Calculated properties

crystal; system; theory; remark; O 1s binding energy shift in the initial-state approximation, relative to the O mean in the pristine film [eV]; change in the atom's initial-state O 1s binding energy on introducing the defect [eV]
amorphous InGaZnO4 quenched at 270 K/ps; "O atom (bonded to 3 In and 1 Ga; 2.88 Å from the defect) at an O vacancy (charge +2; the missing O was bonded to 1 In, 1 Ga and 1 Zn; nearest metals In at 1.9 Å, Zn at 2.0 Å, Ga at 2.5 Å, Ga at 3.1 Å and Ga at 3.3 Å)"; r2SCAN; "not checked against measurements; a learned potential made the glass; without the cell's charged background, about 0.2 eV higher per unit of positive charge; with the core hole its sign may differ"; 0.36; 0.40